Computed values

1. w-AlN, Sb$_{\mathrm{Al}}$ defect, 1E20 defects/cc, defect charge +2, free-carrier scattering off: r²SCAN + T-matrix and Boltzmann transport (remark: this method missed its lab check on dopants that give free carriers; the defect's scattering is probably a little low) lattice thermal conductivity at 300 K (perpendicular to c) 128 W/(m K), lattice thermal conductivity at 300 K (along c) 126 W/(m K)
2. wurtzite AlN with Mg and Hf substituting for 12.5% and 12.5% of all cations, respectively, and occupying entire [0001] cation columns, unstrained Al$_{36}$Mg$_6$Hf$_6$N$_{48}$ supercell: r²SCAN+rVV10 mean Bader charge of Al 2.50 e, mean Bader charge of Hf 2.35 e, mean Bader charge of Mg 1.70 e, mean Bader charge of N -2.38 e
3. diffusion of F along the Σ3 (112) symmetric tilt grain boundary with a [1$\bar{1}$0] tilt axis in bcc W: r²SCAN (remark: this method missed its lab check) segregation energy from its most stable site in bulk W (negative if bound) -1.15 eV
4. Cu substituting for Ni at the Σ7 (321)[-111] symmetric tilt grain boundary in CsCl-type NiAl, one solute atom per 0.92 nm²: r²SCAN (remark: not checked against measurements) segregation energy from a substitutional site in bulk NiAl (negative if bound) (most stable site) -0.29 eV
5. Ca2MgPt2 (Immm), (100) top surface, current in that plane and perpendicular to [010], single crystal with fully diffuse surfaces: r²SCAN + a Boltzmann size-effect model (remark: not checked against measurements; its bulk resistivity comes from a calculation that missed its lab check) square-wire resistivity at 295 K (5 nm wide) 40.7 μΩ cm, square-wire resistivity at 295 K (10 nm wide) 26.6 μΩ cm, square-wire resistivity at 295 K (20 nm wide) 19.3 μΩ cm
6. Ru (P6$_3$/mmc, hexagonal), phosphorus hopping between interstitial positions: r²SCAN+rVV10 on rescaled r²SCAN geometries (remark: not checked against measurements; the small cell strains the interstitial, raising its energy; the small cell strains the saddle, raising its energy) migration barrier for diffusion along [001] (without zero-point energy) 0.93 eV, migration barrier for diffusion along [001] (with zero-point energy from r2SCAN) 0.92 eV
7. gas-phase oxidative addition IrCp(CO) + H2O → IrHCp(OH)(CO): ωB97M-V//ωB97X-D3(BJ) (remark: this method missed its lab check on transition metals' reaction enthalpies; strong spin-orbit coupling is left out) reaction enthalpy at 298 K -125.8 kJ/mol, Gibbs energy of reaction at 100 °C and 1 bar -65.8 kJ/mol, Gibbs energy of reaction at 200 °C and 1 bar -49.6 kJ/mol, Gibbs energy of reaction at 300 °C and 1 bar -33.6 kJ/mol, Gibbs energy of reaction at 400 °C and 1 bar -17.8 kJ/mol
8. Ce-doped rutile TiO$_2$ (3 Ce replacing Ti in 8 formula units), one quasi-random cell, stress-free, space group C2, the ideal rutile cell's axes a ≤ b, single domain at 0 K and fixed strain: DFT-LDA (remark: the same calculation in r2SCAN+rVV10 missed its lab check; the cell is polar, so this may be a frozen ferroelectric's response; undoped rutile TiO2 comes out much too soft) permittivity between fields of ±1 MV/cm (along c) 49.5, polarization induced by 1 MV/cm (along c) 4.30 μC/cm², energy density stored at 1 MV/cm (along c) 2.15 J/cm³
9. amorphous In-Ga-Zn-O (In:Ga:Zn = 2:1:1), Ga atom (with a share of the trapped electrons; neighbours O at 1.89, 1.90 and 1.96 Å; nearest metal In at 2.87 Å; 1.43 Å from the defect) at an O vacancy (charge 0; the missing O was bonded to 1 In, 1 Ga and 1 Zn; nearest metals Ga at 1.4 Å, In at 1.8 Å, Zn at 2.0 Å, In at 3.6 Å and In at 3.8 Å): r²SCAN (remark: such values missed their lab check; a learned potential made the glass) quadrupole coupling C_Q of ⁷¹Ga -15.3 MHz, field-gradient asymmetry η 0.81
10. Si DB with Si_2O backbonding near the interface of Al$_2$O$_3$/SiO$_2$/Si(001), 0.5 Å into the silicon from its lower (001) interface with SiO$_2$ (interface 4): TASK (remark: one site in one model; the same calculation in HSE06 failed its lab check) transition level above valence band of Si (+1/0) 0.13 eV
11. solid W(C4H6)3 (C4H6 has SMILES C=CC=C), ordered P63/m representation of a disordered molecular crystal, 2-formula-unit primitive cell, hypothetically packed as in the analogous Mo compound: rev-vdW-DF2 (remark: this method missed its lab check on differences between like compounds; probably too high, as the crystal has no thermal expansion or disorder) sublimation entropy at 298 K and 1 bar 180 J/(mol K)
12. amine-functionalized monoclinic HfO$_2$(001) with 3.8 NH$_2$/nm² and 3.8 OH/nm², both in bridging sites, after HCl adsorption at 7.6 molecules/nm², removal of one surface atom as H2O(g), in-plane supercell area: 1.05 nm2: rev-vdW-DF2//r²SCAN+rVV10 (remark: not checked against measurements; a rebuilt layer, which a real surface needn't reach; an upper bound; the starting surface has a lower form) removal energy (at the easiest site found, with any ligands taken from the surface) 1.54 eV
13. oxygen vacancy near the a-HfO$_2$/a-Al$_2$O$_3$ interface, 5.5 Å into the amorphous HfO2 from interface 1, total charge +2, reaction: H in the O vacancy + H on a nearby anion → the vacancy + H2: HSE (remark: one path at one site in one model; not checked against measurements) reverse barrier 0.25 eV
14. am-In$_2$O$_3$, O atom (bonded to 4 In; 2.53 Å from the defect) at interstitial H (charge -1; as a hydroxyl; nearest metals In at 2.6 Å, In at 2.7 Å, In at 2.7 Å, In at 3.2 Å and In at 3.2 Å): HSE06 on r²SCAN geometries (remark: such values missed their lab check; a learned potential made the glass; it may ionize in a larger cell; metals trap two of the electrons, and in HSE06 such forms are almost never as stable as charge +1; includes a lasting rearrangement of the glass) quadrupole coupling C_Q of ¹⁷O 3.08 MHz
15. gas-phase dissociation Rh(Me-amd)(C2H4) → Rh(C2H4) + Me-amd, Me-amd: N,N'-dimethylacetamidinato: ωB97M-V//ωB97X-D3(BJ) (remark: not checked against measurements) bond dissociation energy at 0 K 3.05 eV
16. A15 V$_3$Co, crystal structure from r2SCAN: GGA-PBEsol ballistic conductance per area (across the (001) plane) 0.562 ×10¹⁵ S/m², ballistic conductance per area (across the (110) plane) 0.567 ×10¹⁵ S/m², ballistic conductance per area (across the (111) plane) 0.591 ×10¹⁵ S/m²
17. β-WB (Cmcm): GGA-PBEsol (remark: not checked against measurements) product ρλ of resistivity and mean free path (constant mean free path, along a) 8.38 ×10⁻¹⁶ Ω m², product ρλ of resistivity and mean free path (constant mean free path, along b) 7.38 ×10⁻¹⁶ Ω m², product ρλ of resistivity and mean free path (constant mean free path, along c) 5.68 ×10⁻¹⁶ Ω m², product ρλ of resistivity and mean free path (constant mean free path, averaged over directions) 6.96 ×10⁻¹⁶ Ω m²
18. gas-phase formation of HfHF$_3$ and Al(CH$_3$)$_2$F from HfF$_4$ and AlH(CH$_3$)$_2$ via ligand exchange: ωB97X-D3(BJ) Hf-H distance (new bond in the first product) 1.85 Å, Hf-H Mayer bond order (new bond in the first product) 0.97, Hirshfeld charge on the Hf in the first product 0.96 e, Al-F distance (new bond in the second product) 1.67 Å, Al-F Mayer bond order (new bond in the second product) 1.06, Hirshfeld charge on the Al in the second product 0.65 e
19. cleavage of the Ir(OH)$_2$–O bond in gas-phase IrO(OH)$_2$: ωB97M-V//ωB97X-D3(BJ) (remark: not checked against measurements; includes a large, rough spin-orbit shift; a ground state's spin is unsure; spin-contaminated) bond dissociation energy at 0 K 4.60 eV
20. aqueous [Co(C$_2$H$_7$NO)(OH)(H$_2$O)$_3$]⁺ ion, octahedral, quartet, ligand bound by 1 alcohol OH and 1 amine N, protonated at coordinated alcohol O; ligand, in any protonation state: ethanolamine: B3LYP-D4/C-PCM with 12 explicit outer waters mean bond length from Co to the ligand's amine N 2.137 Å, mean bond length from Co to the ligand's alcohol OH 2.220 Å, mean bond length from Co to hydroxide 2.043 Å, mean bond length from Co to water 2.173 Å, number of hydrogen bonds donated to the outer waters 7, number of hydrogen bonds accepted from the outer waters 5
21. bare (110)-oriented molybdenum surface, surface Mo atom (bonded to H and 10 Mo, and to C of the adsorbate; level with the adsorbate-free surface's top heavy atom; one of 2 alike) beside the adsorbed product of the step NMe2* → MeN=CH2* + H* (earlier: NMe2 is adsorbed alone), adsorbed at a surface density of 0.89 × 10¹⁴ per cm²: r²SCAN ΔSCF on r²SCAN+rVV10 geometries (remark: its lab check passed, but had no case like this; the product may have lower forms) core-level Mo 3d5/2 binding energy (from the Fermi level, calibrated to one measured line) 227.74 eV, core-level Mo 3d5/2 binding-energy shift (relative to the substrate's own line) -0.16 eV, initial-state part of the Mo 3d5/2 shift (relative to the substrate's own line) -0.02 eV, final-state (screening) part of the Mo 3d5/2 shift (relative to the substrate's own line) -0.14 eV
22. AlCl4 adsorbed on the Al/Ir-terminated IrAl(110) surface: rev-vdW-DF2 shortest bond from adsorbate Cl to surface Ir 2.56 Å, shortest bond from adsorbate Cl to surface Al 2.67 Å, longest Al-Cl bond length within the adsorbate 2.20 Å
23. the gas-phase reaction ZrI2 → ZrI + I: ωB97M-V//PBE0-D3(BJ) (remark: not checked against measurements; a ground state's spin is unsure; spin-orbit coupling is treated only roughly) bond dissociation enthalpy at 298 K 363.6 kJ/mol, Gibbs energy of reaction at 298 K and 1 bar 332 kJ/mol, Gibbs energy of reaction at 500 K and 1 bar 308 kJ/mol, Gibbs energy of reaction at 700 K and 1 bar 284 kJ/mol
24. Si DB with Si_2O backbonding near the SiO$_2$/Si(001) interface, 1.2 Å into the Si from interface 1, total charge 0, reaction: Si-H + HF → Si-F + H2: r²SCAN + harmonic transition-state theory (remark: one path at one site in one model; only H's modes are counted; no tunnelling; not checked against measurements) kinetic isotope effect on the reverse rate, hydrogen over deuterium (at 125 °C) 1.5, kinetic isotope effect on the reverse rate, hydrogen over deuterium (at 400 °C) 1.7
25. α-quartz SiO2 (P3221), F on O's site next to interstitial H, charge +1, spin 1/2, about C1 symmetry, nucleus: O with 2 Si at 1.61 to 1.62 Å, 2.48 Å from the atom with the most spin: HSE (remark: this charge is never the stable one) net p spin on the atom (in its PAW sphere) 0.011 electrons
26. thermal ALD of Rh on Rh(211) from Rh(C2H4)2Cp, then N2H4, doses: 10 Pa for 2 s then 100 Pa for 10 s, with 5 s purges: a mean-field microkinetic model on optB88-vdW//rev-vdW-DF2 (worse than guessing on published processes) (remark: this model missed its lab check; every site acts as a step edge in the model; the precursor already loosens a ligand as it lands; the model has no sink for the precursor's carbon, so any that stays limits growth; no sign that the precursor is stable) highest temperature of the ALD window (scanned from 50 to 400 °C) 400 °C
27. amorphous In-Ga-Zn-O (In:Ga:Zn = 1:1:2), O atom (bonded to 1 In, 1 Ga and 1 Zn; 3.62 Å from the defect) at an O vacancy holding one H (charge -1; as H on metal; the missing O was bonded to 1 In, 1 Ga and 2 Zn; nearest metals Zn at 2.1 Å, In at 2.3 Å, Zn at 2.3 Å, Ga at 2.5 Å and Ga at 3.4 Å): r²SCAN (remark: such values missed their lab check; a learned potential made the glass; metals trap two of the electrons, and in HSE06 such forms are almost never as stable as charge +1; includes a lasting rearrangement of the glass) quadrupole coupling C_Q of ¹⁷O 4.53 MHz, field-gradient asymmetry η 0.20
28. N-Ga3 dangling bond near the polar GaN/Si$_3$N$_4$ interfaces, 0.9 Å into the GaN from interface 2, the N face, (000-1), of GaN against Si3N4, total charge 0, reaction: N• + H2 → N-H + H: LC-ωPBE (remark: one path at one site in one model; the released atom ends up bonded, not free; not checked against measurements) reverse barrier 1.22 eV
29. porous organosilicate glass (SiCOH) with a CH3:Si ratio of 2:3 (Si$_{27}$C$_{18}$O$_{45}$H$_{54}$ model), reaction Si-CH3 + HCl → Si-Cl + CH4 of one molecule with one Si-CH3 bond, at one 1.84 Å bond picked for a low transition state, with the attacked Si bonded to O at 1.61, O at 1.63, O at 1.63 and C at 1.84 Å, and the leaving C to 3 H and 1 Si at angles of 111°, 111° and 112° to the bond: rev-vdW-DF2 on r²SCAN+rVV10 geometries (remark: not checked against measurements; the glass is a bond-switching model) energy of the molecule beside the bond before it reacts (relative to the free gas and the empty glass) -0.43 eV
30. monoclinic-phase (001) HfO$_2$ on top of a-SiO$_2$, O atom (bonded to 2 Si at 1.62 to 1.64 Å with an angle of 135°; 5.5 Å from the defect's centre; 3.7 Å into the amorphous SiO2 from the interface) at an O vacancy (charge -1; spin moment 1 μB; 0.5 Å into the monoclinic HfO2 from the interface) in a stack: HSE (remark: one small model of the interface) intrinsic-atomic-orbital (IAO) charge of O (ground state) -0.91 e
31. C2H2 adsorbed on bare Co(0001), coverage 1.19 per nm², intact: rev-vdW-DF2 (remark: the same calculation in r2SCAN+rVV10 missed its lab check) adsorption energy (negative if bound) -2.93 eV
32. bare C54-TiSi2(001) versus methylated amorphous SiO2 (a model of SiOCH), with 2.8 Si-CH3 and 1.4 OH per nm², initial uptake of tricarbonyl(trimethylenemethane)ruthenium after the inhibitor bis(dimethylamino)dimethylsilane (100 Pa; a full layer wherever it stays), 10 Pa precursor partial pressure: transition-state theory on rev-vdW-DF2//r²SCAN+rVV10 (no better than guessing on published processes) (remark: this method missed its lab check on sticking probabilities; first steps on ideal surfaces, not a film's selectivity; one patch of a glass that a learned potential made; the limits are for a further step that takes 1 s or no time; the slab has a lower form; the slab may have a lower form; this approach missed its lab check on selectivity; uptake on SiOCH may be too high; uptake on TiSi2(001) may be too high) lower limit of log10 of the uptake rate on TiSi2(001) over that on SiOCH (150 °C) -15.8, upper limit of log10 of the uptake rate on TiSi2(001) over that on SiOCH (150 °C) -14.7